According to r2SCAN+rVV10, AlPtSr$_{2}$ (R3m) has an intraband plasma frequency of 4.10 eV, a v$_{F}$,rms of 5.30 ×10⁵ m/s, a product of resistivity and mean free path of 16.7 ×10⁻¹⁶ Ω m², a smallest principal plasma frequency of 3.05 eV, a plasma frequency along the direction where it is highest of 4.53 eV and a ρλ product along the best axis of 14.3 ×10⁻¹⁶ Ω m². At the r2SCAN level, In$_{9}$Ru$_{2}$Ba (P6/mmm) shows an intraband plasma frequency of 3.19 eV, a v$_{F}$,rms of 5.34 ×10⁵ m/s, a product of resistivity and mean free path of 28.3 ×10⁻¹⁶ Ω m², a smallest principal plasma frequency of 2.91 eV, a plasma frequency along the direction where it is highest of 3.68 eV and a ρλ product along the best axis of 20.7 ×10⁻¹⁶ Ω m². At the r2SCAN level, TlSm (P4/mmm) shows an intraband plasma frequency of 4.13 eV, a v$_{F}$,rms of 5.67 ×10⁵ m/s, a product of resistivity and mean free path of 20.1 ×10⁻¹⁶ Ω m², a smallest principal plasma frequency of 3.38 eV, a plasma frequency along the direction where it is highest of 4.46 eV and a ρλ product along the best axis of 17.5 ×10⁻¹⁶ Ω m². At the r2SCAN level, PbZn$_{5}$La$_{2}$ (Cmcm) shows an intraband plasma frequency of 2.79 eV, a v$_{F}$,rms of 3.68 ×10⁵ m/s, a product of resistivity and mean free path of 27.0 ×10⁻¹⁶ Ω m², a smallest principal plasma frequency of 1.90 eV, a plasma frequency along the direction where it is highest of 3.65 eV and a ρλ product along the best axis of 16.6 ×10⁻¹⁶ Ω m². At the r2SCAN level, ZnLa$_{2}$Sr (P4mm) shows an intraband plasma frequency of 1.81 eV, a v$_{F}$,rms of 2.20 ×10⁵ m/s, a product of resistivity and mean free path of 35.6 ×10⁻¹⁶ Ω m², a smallest principal plasma frequency of 1.80 eV, a plasma frequency along the direction where it is highest of 1.84 eV and a ρλ product along the best axis of 33.1 ×10⁻¹⁶ Ω m². At the r2SCAN level, Pd$_{2}$Mg (C2/m) shows an intraband plasma frequency of 5.01 eV, a v$_{F}$,rms of 6.99 ×10⁵ m/s, a product of resistivity and mean free path of 14.4 ×10⁻¹⁶ Ω m², a smallest principal plasma frequency of 4.76 eV, a plasma frequency along the direction where it is highest of 5.27 eV and a ρλ product along the best axis of 13.1 ×10⁻¹⁶ Ω m². According to r2SCAN, Sn$_{4}$AlPd$_{3}$La$_{2}$ (P$\bar{4}$m2) has an intraband plasma frequency of 3.99 eV, a v$_{F}$,rms of 6.26 ×10⁵ m/s, a product of resistivity and mean free path of 20.4 ×10⁻¹⁶ Ω m², a smallest principal plasma frequency of 2.75 eV, a plasma frequency along the direction where it is highest of 4.49 eV and a ρλ product along the best axis of 16.9 ×10⁻¹⁶ Ω m². At the r2SCAN level, Ga$_{3}$InPt$_{4}$La$_{2}$ (P$\bar{4}$m2) shows an intraband plasma frequency of 4.38 eV, a v$_{F}$,rms of 4.47 ×10⁵ m/s, a product of resistivity and mean free path of 12.8 ×10⁻¹⁶ Ω m², a smallest principal plasma frequency of 2.79 eV, a plasma frequency along the direction where it is highest of 4.98 eV and a ρλ product along the best axis of 10.1 ×10⁻¹⁶ Ω m². According to r2SCAN, Al$_{3}$Ga$_{5}$Sr$_{2}$ (Ibam) has an intraband plasma frequency of 4.18 eV, a v$_{F}$,rms of 8.00 ×10⁵ m/s, a product of resistivity and mean free path of 24.0 ×10⁻¹⁶ Ω m², a smallest principal plasma frequency of 2.36 eV, a plasma frequency along the direction where it is highest of 4.94 eV and a ρλ product along the best axis of 17.7 ×10⁻¹⁶ Ω m². According to r2SCAN, InAu$_{3}$Ca$_{2}$ (Imm2) has an intraband plasma frequency of 4.79 eV, a v$_{F}$,rms of 6.43 ×10⁵ m/s, a product of resistivity and mean free path of 15.5 ×10⁻¹⁶ Ω m², a smallest principal plasma frequency of 4.24 eV, a plasma frequency along the direction where it is highest of 5.54 eV and a ρλ product along the best axis of 11.0 ×10⁻¹⁶ Ω m². According to r2SCAN, Co2NiSi2 (P4/mbm) has an intraband plasma frequency of 3.31 eV, a v$_{F}$,rms of 2.93 ×10⁵ m/s, a product of resistivity and mean free path of 14.0 ×10⁻¹⁶ Ω m², a smallest principal plasma frequency of 2.74 eV, a plasma frequency along the direction where it is highest of 4.23 eV and a ρλ product along the best axis of 8.79 ×10⁻¹⁶ Ω m². According to r2SCAN, Cu$_{4}$Ni$_{2}$Ca (I4/mmm) has an intraband plasma frequency of 4.19 eV, a v$_{F}$,rms of 4.22 ×10⁵ m/s, a product of resistivity and mean free path of 12.4 ×10⁻¹⁶ Ω m², a smallest principal plasma frequency of 3.57 eV, a plasma frequency along the direction where it is highest of 4.47 eV and a ρλ product along the best axis of 10.8 ×10⁻¹⁶ Ω m². According to r2SCAN, Ga$_{2}$ZnCuIr$_{2}$Zr$_{3}$ (Amm2) has an intraband plasma frequency of 3.07 eV, a v$_{F}$,rms of 3.35 ×10⁵ m/s, a product of resistivity and mean free path of 21.6 ×10⁻¹⁶ Ω m², a smallest principal plasma frequency of 1.54 eV, a plasma frequency along the direction where it is highest of 4.76 eV and a ρλ product along the best axis of 10.0 ×10⁻¹⁶ Ω m². According to r2SCAN, Al$_{2}$Ba$_{2}$Ge$_{2}$P (C2/m) has an intraband plasma frequency of 2.69 eV, a v$_{F}$,rms of 3.66 ×10⁵ m/s, a product of resistivity and mean free path of 26.6 ×10⁻¹⁶ Ω m², a smallest principal plasma frequency of 1.88 eV, a plasma frequency along the direction where it is highest of 3.42 eV and a ρλ product along the best axis of 17.3 ×10⁻¹⁶ Ω m². According to r2SCAN, Ga$_{3}$IrBa (P$\bar{1}$) has an intraband plasma frequency of 1.43 eV, a v$_{F}$,rms of 2.97 ×10⁵ m/s, a product of resistivity and mean free path of 81.2 ×10⁻¹⁶ Ω m², a smallest principal plasma frequency of 1.16 eV, a plasma frequency along the direction where it is highest of 1.70 eV and a ρλ product along the best axis of 59.4 ×10⁻¹⁶ Ω m². At the r2SCAN level, Pt$_{2}$Sr$_{2}$Ba (P4/mbm) shows an intraband plasma frequency of 2.01 eV, a v$_{F}$,rms of 4.95 ×10⁵ m/s, a product of resistivity and mean free path of 61.1 ×10⁻¹⁶ Ω m², a smallest principal plasma frequency of 1.82 eV, a plasma frequency along the direction where it is highest of 2.36 eV and a ρλ product along the best axis of 48.1 ×10⁻¹⁶ Ω m². At the r2SCAN level, Nb$_{2}$TaHf (Fm$\bar{3}$m) shows an intraband plasma frequency of 7.53 eV, a v$_{F}$,rms of 4.88 ×10⁵ m/s and a product of resistivity and mean free path of 4.61 ×10⁻¹⁶ Ω m². According to r2SCAN, AlZn$_{3}$Ba$_{3}$ (Cmcm) has an intraband plasma frequency of 1.89 eV, a v$_{F}$,rms of 2.85 ×10⁵ m/s, a product of resistivity and mean free path of 41.4 ×10⁻¹⁶ Ω m², a smallest principal plasma frequency of 1.19 eV, a plasma frequency along the direction where it is highest of 2.62 eV and a ρλ product along the best axis of 22.4 ×10⁻¹⁶ Ω m². According to r2SCAN, Ga$_{3}$Ag$_{4}$Ba$_{2}$Ge (P$\bar{4}$m2) has an intraband plasma frequency of 3.87 eV, a v$_{F}$,rms of 4.76 ×10⁵ m/s, a product of resistivity and mean free path of 17.6 ×10⁻¹⁶ Ω m², a smallest principal plasma frequency of 2.58 eV, a plasma frequency along the direction where it is highest of 4.38 eV and a ρλ product along the best axis of 13.5 ×10⁻¹⁶ Ω m². At the r2SCAN level, GaHfPt$_{2}$ (P6$_{3}$/mmc) shows an intraband plasma frequency of 4.40 eV, a v$_{F}$,rms of 5.28 ×10⁵ m/s, a product of resistivity and mean free path of 15.7 ×10⁻¹⁶ Ω m², a smallest principal plasma frequency of 2.64 eV, a plasma frequency along the direction where it is highest of 5.05 eV and a ρλ product along the best axis of 12.4 ×10⁻¹⁶ Ω m². According to r2SCAN, GaRh$_{3}$La$_{3}$ (Cmcm) has an intraband plasma frequency of 2.52 eV, a v$_{F}$,rms of 3.42 ×10⁵ m/s, a product of resistivity and mean free path of 29.2 ×10⁻¹⁶ Ω m², a smallest principal plasma frequency of 1.91 eV, a plasma frequency along the direction where it is highest of 3.36 eV and a ρλ product along the best axis of 18.0 ×10⁻¹⁶ Ω m². According to r2SCAN, Zr8C5N3 (R-3m) has an intraband plasma frequency of 5.70 eV, a v$_{F}$,rms of 8.72 ×10⁵ m/s, a product of resistivity and mean free path of 13.3 ×10⁻¹⁶ Ω m², a smallest principal plasma frequency of 5.64 eV, a plasma frequency along the direction where it is highest of 5.73 eV and a ρλ product along the best axis of 13.2 ×10⁻¹⁶ Ω m². At the r2SCAN level, Sn$_{3}$GaBa (I4mm) shows an intraband plasma frequency of 5.64 eV, a v$_{F}$,rms of 10.1 ×10⁵ m/s, a product of resistivity and mean free path of 17.0 ×10⁻¹⁶ Ω m², a smallest principal plasma frequency of 1.62 eV, a plasma frequency along the direction where it is highest of 6.82 eV and a ρλ product along the best axis of 11.8 ×10⁻¹⁶ Ω m². According to r2SCAN, ZnPt$_{2}$Ca (R$\bar{3}$m) has an intraband plasma frequency of 3.47 eV, a v$_{F}$,rms of 5.01 ×10⁵ m/s, a product of resistivity and mean free path of 21.6 ×10⁻¹⁶ Ω m², a smallest principal plasma frequency of 3.17 eV, a plasma frequency along the direction where it is highest of 4.00 eV and a ρλ product along the best axis of 16.6 ×10⁻¹⁶ Ω m². According to r2SCAN, Ce$_{4}$N$_{2}$Se$_{3}$ (C2/c) has an intraband plasma frequency of 0.28 eV, a v$_{F}$,rms of 0.81 ×10⁵ m/s, a product of resistivity and mean free path of 617 ×10⁻¹⁶ Ω m², a smallest principal plasma frequency of 0.22 eV, a plasma frequency along the direction where it is highest of 0.33 eV and a ρλ product along the best axis of 474 ×10⁻¹⁶ Ω m². At the r2SCAN level, EuCu4As2 (R-3m) shows an intraband plasma frequency of 3.38 eV, a v$_{F}$,rms of 4.61 ×10⁵ m/s, a product of resistivity and mean free path of 21.2 ×10⁻¹⁶ Ω m², a smallest principal plasma frequency of 3.35 eV, a plasma frequency along the direction where it is highest of 3.44 eV and a ρλ product along the best axis of 20.8 ×10⁻¹⁶ Ω m². At the r2SCAN level, CuTiSi$_{2}$ (P4/nmm) shows an intraband plasma frequency of 4.08 eV, a v$_{F}$,rms of 4.28 ×10⁵ m/s, a product of resistivity and mean free path of 13.6 ×10⁻¹⁶ Ω m², a smallest principal plasma frequency of 3.69 eV, a plasma frequency along the direction where it is highest of 4.26 eV and a ρλ product along the best axis of 12.6 ×10⁻¹⁶ Ω m². At the r2SCAN level, Ni$_{2}$Y$_{2}$B$_{2}$CN (P4mm) shows an intraband plasma frequency of 4.01 eV, a v$_{F}$,rms of 4.26 ×10⁵ m/s, a product of resistivity and mean free path of 14.2 ×10⁻¹⁶ Ω m², a smallest principal plasma frequency of 3.85 eV, a plasma frequency along the direction where it is highest of 4.30 eV and a ρλ product along the best axis of 12.0 ×10⁻¹⁶ Ω m². According to r2SCAN, InPd$_{3}$Mg$_{2}$ (P$\bar{3}$m1) has an intraband plasma frequency of 6.72 eV, a v$_{F}$,rms of 8.94 ×10⁵ m/s, a product of resistivity and mean free path of 10.3 ×10⁻¹⁶ Ω m², a smallest principal plasma frequency of 6.30 eV, a plasma frequency along the direction where it is highest of 6.93 eV and a ρλ product along the best axis of 9.74 ×10⁻¹⁶ Ω m². At the r2SCAN level, Al$_{2}$ScGe (P4/mmm) shows an intraband plasma frequency of 6.36 eV, a v$_{F}$,rms of 8.69 ×10⁵ m/s, a product of resistivity and mean free path of 11.5 ×10⁻¹⁶ Ω m², a smallest principal plasma frequency of 6.19 eV, a plasma frequency along the direction where it is highest of 6.70 eV and a ρλ product along the best axis of 10.3 ×10⁻¹⁶ Ω m². According to r2SCAN, GaCuRhMg (F$\bar{4}$3m) has an intraband plasma frequency of 7.26 eV, a v$_{F}$,rms of 8.19 ×10⁵ m/s and a product of resistivity and mean free path of 8.03 ×10⁻¹⁶ Ω m². At the r2SCAN level, SnPt$_{5}$ (C2/m) shows an intraband plasma frequency of 3.98 eV, a v$_{F}$,rms of 3.38 ×10⁵ m/s, a product of resistivity and mean free path of 12.5 ×10⁻¹⁶ Ω m², a smallest principal plasma frequency of 3.77 eV, a plasma frequency along the direction where it is highest of 4.24 eV and a ρλ product along the best axis of 11.7 ×10⁻¹⁶ Ω m².